First-principles data

* an N vacancy with added F near the interface of SiO2 on GaN(1-100), 0.5 Å into the GaN from interface 1: HSE06 (remark: one site in one model; includes a wider rearrangement of the stack; the carrier is trapped on other atoms nearby; not checked against measurements) energy released on binding a free F atom, with the defect in charge state 0 both before and after 5.20 eV
* HfZrO<sub>4</sub> (HZO) (Pc, #7), Al on the Zr site neighboring N on the O site, polar orthorhombic phase, Hf and Zr in alternate (001) planes, charge +3, spin 1/2, on the O site with 1 Hf and 2 Zr at a mean 2.11 Å, about C1 symmetry, nucleus: Al with 4 O at 1.79 to 1.90 Å, 1 N at 1.94 Å, 1 Hf at 2.92 Å and 1 Zr at 2.92 Å, part of the defect, 1.94 Å from the atom with the most spin: HSE06 aluminum-27 nuclear quadrupole coupling eQV_zz/h 13.0 MHz, quadrupole asymmetry parameter 0.75, Voronoi atomic spin population ρ 0.017 electrons, s-orbital spin population in the atom's PAW sphere 0.004 electrons, PAW-sphere p spin population of the atom 0.008 electrons, d contribution to the site's PAW-sphere spin magnetisation 0.005 electrons